First-principles data

## SiH3N(CH3)2* → SiH2N(CH3)2* + H* on TaSi2(10-12), Si-terminated, 3.9 N(CH3)2 nm⁻² precoverage, slab area 1.53 × 10⁻¹⁴ cm² per cell
RPBE//rev-vdW-DF2 results
remark: the layer rearranges into a higher form than its reference, and a lower one may exist; any barrier to entering the layer is left out; no saddle, as the path falls straight to the products
apparent activation energy along the proposed path, relative to the reactant in the gas phase: 1.36 eV

## reaction Ru(PhEt)(chd)* → Ru(PhEt)* + chd* on Ru(10-15) precovered with 5.9 NH per nm², 1.69 nm² cell, PhEt: ethylbenzene, chd: 1,3-cyclohexadiene
r2SCAN+rVV10//rev-vdW-DF2 results
remark: the same calculation in rev-vdW-DF2 missed its lab check on clean surfaces' barriers; the layer rearranges into a higher form than its reference, and a lower one may exist; the search may have missed a lower arrangement of the layer; no saddle, as the path falls straight to the products
apparent activation energy along the proposed path, relative to the reactant in the gas phase: -3.38 eV

## elementary step Ir(acac)(CO)2* → Ir(CO)2* + acac* on Ir(211) predosed with Al to 4.4 per nm², 1.82 nm² cell, acac: acetylacetonate
rev-vdW-DF2 results
remark: this method missed its lab check on clean surfaces' barriers; no saddle, as the path falls straight to the products
apparent activation energy along the proposed path, relative to the reactant in the gas phase: -3.80 eV